Simulation summary

At the r2SCAN+rVV10 level, Ba12Pt5Au (space group C2/m, #12) shows an E_form of -0.65 eV atom⁻¹.